Simulation summary

According to ωB97X-D3(BJ), the transition state of the gas-phase protolysis MoCl2F2 + HF → MoClF3 + HCl (triplet path) has an interatomic distance R(Mo-Cl) of the cleaving bond of 2.43 angstrom, a Mayer bond order of the breaking Mo–Cl bond of 0.75, an interatomic distance R(H-F) of the cleaving bond of 1.00 angstrom, a Mayer bond order of the breaking H–F bond of 0.73, an interatomic distance R(Mo-F) of the incipient bond of 2.17 angstrom and a Mayer bond order of the forming Mo-F bond of 0.34.
According to ωB97X-D3(BJ), the homogeneous gas reaction in which MoOCl4 and In(CH3)3 swap ligands to yield MoO(CH3)Cl3 and In(CH3)2Cl has a Mo–Cl bond distance (reacting bond, first reactant) of 2.27 angstrom, a Mayer bond order of the first reactant's reacting molybdenum–chlorine bond of 1.09, a Mo Hirshfeld charge (first reactant) of 0.82 e, an internuclear distance of the reacting In–C bond in the second reactant of 2.15 angstrom, a Mayer's bond order for the reacting indium-carbon bond in the second-listed reactant of 1.03 and a q_Hirshfeld(In) in reactant 2 of 0.60 e.
According to ωB97X-D3(BJ), the homogeneous gas reaction in which MoO2Cl2 and GeH4 swap ligands to yield MoH(O)2Cl and GeH3Cl has a Mo–Cl bond distance (reacting bond, first reactant) of 2.24 angstrom, a Mayer bond order of the first reactant's reacting molybdenum–chlorine bond of 1.00, a Mo Hirshfeld charge (first reactant) of 0.89 e, an internuclear distance of the reacting Ge–H bond in the second reactant of 1.53 angstrom, a Mayer's bond order for the reacting germanium-hydrogen bond in the second-listed reactant of 0.96 and a q_Hirshfeld(Ge) in reactant 2 of 0.24 e.
According to ωB97X-D3(BJ), the product adduct in the gas-phase ligand-exchange reaction of MoOCl3 with Al(C2H5)3 to give MoO(C2H5)Cl2 and Al(C2H5)2Cl (spin doublet) has a r(Mo–Cl) of the scissile bond of 2.53 angstrom, a Mo–Cl Mayer BO (bond cleaved in the reaction) of 0.62, a r(Al–C) of the scissile bond of 4.10 angstrom, an Al–C Mayer BO (bond cleaved in the reaction) of 0.00, a Mo–C distance (bond formed in the reaction) of 2.08 angstrom and a Mayer bond order (MBO) of the Mo–C bond created during the reaction of 1.10.
At the ωB97X-D3(BJ) level, the reactant complex (RC) of the protolysis Mo(OH)Cl4(g) + H2O(g) → Mo(OH)2Cl3(g) + HCl(g) (spin doublet) shows a r(Mo–Cl) of the scissile bond of 2.30 angstrom, a Mo–Cl Mayer BO (bond cleaved in the reaction) of 1.04, a r(H–O) of the scissile bond of 0.97 angstrom, a H–O Mayer BO (bond cleaved in the reaction) of 0.94, a Mo–O distance (bond formed in the reaction) of 2.27 angstrom and a Mayer bond order (MBO) of the Mo–O bond created during the reaction of 0.42.
According to ωB97X-D3(BJ), the reactant complex (RC) of the protolysis MoCl2F3(g) + HF(g) → MoClF4(g) + HCl(g) (spin doublet) has a r(Mo–Cl) of the scissile bond of 2.32 angstrom, a Mo–Cl Mayer BO (bond cleaved in the reaction) of 1.03, a r(H–F) of the scissile bond of 0.94 angstrom, a H–F Mayer BO (bond cleaved in the reaction) of 0.90, a Mo–F distance (bond formed in the reaction) of 2.40 angstrom and a Mayer bond order (MBO) of the Mo–F bond created during the reaction of 0.22.
At the ωB97X-D3(BJ) level, the homogeneous gas reaction in which MoO2I2 and TiCl4 swap ligands to yield MoO2ClI and TiCl3I shows an interatomic distance R(Mo-Cl) of the newly created bond in the first product of 2.24 angstrom, a Mo-Cl Mayer BO (bond formed, product 1) of 1.00, a Hirshfeld partial charge on the Mo atom of the first product of 0.82 e, a length of the newly formed Ti–I bond in the second product of 2.50 angstrom, a Mayer bond index for the Ti-I bond formed in the second product of 1.30 and a partial atomic charge of titanium in the second product (Hirshfeld method) of 0.36 e.
According to ωB97X-D3(BJ), the gas-phase insertion Mo((CH3)3CN)2Cl2 + SiCl2 → Mo((CH3)3CN)2(SiCl3)Cl has a Mo–Cl bond distance (reacting bond, first reactant) of 2.29 angstrom, a Mayer bond order of the first reactant's reacting molybdenum–chlorine bond of 0.93 and a Mo Hirshfeld charge (first reactant) of 0.70 e.